Simulation summary

| Compound | Symmetry | Theory | Shear modulus [GPa] | Young's modulus [GPa] | Poisson ratio | Density [g/cm³] | Hydrostatic bulk modulus [GPa] | Universal anisotropy index | lab value |
|---|---|---|---|---|---|---|---|---|---|
| TiGeSb | #129 | r2SCAN | 85.2 | 202 | 0.19 | 7.13 | 107 | 0.12 | - |
| Tm2Te5 | #63 | r2SCAN+rVV10 | 26.2 | 67.4 | 0.29 | 8.06 | 49.4 | 1.4 | - |
| LaNi2Zn9 | #141 | r2SCAN | 44.9 | 118 | 0.31 | 7.79 | 103 | 0.27 | - |
| Li2Ti2CoIrSi2 | #115 | r2SCAN | 107 | 267 | 0.24 | 6.97 | 172 | 0.53 | - |
| Sr9Bi3N2 | #164 | r2SCAN+rVV10 | 25.4 | 61.9 | 0.22 | 5.48 | 36.4 | 0.34 | - |
| ZnBeSe2 | #160 | r2SCAN | 39.1 | 99.2 | 0.27 | 4.83 | 70.9 | 0.53 | - |
| BaIr6Al12 | R-3m | r2SCAN | 61.7 | 159 | 0.29 | 8.21 | 124 | 0.37 | - |
| Y13Sc3 | #38 | r2SCAN | 28.5 | 70.1 | 0.23 | 4.18 | 42.9 | 0.06 | - |
| Sc3Pd2 | #123 | r2SCAN | 40.6 | 107 | 0.31 | 5.96 | 95.5 | 0.04 | - |
| ZrOSe | #198 | r2SCAN | 55.0 | 145 | 0.32 | 6.19 | 133 | 0.05 | - |
| La6Bi3As2Te | C2/m | r2SCAN+rVV10 | 35.0 | 88.0 | 0.26 | 7.19 | 60.4 | 1.4 | - |
| stillwellite-type CaBPO5 | - | r2SCAN | 59.8 | 151 | 0.26 | 3.16 | 107 | 0.33 | density = 3.15 g/cm³ (trigonal, X-ray density) |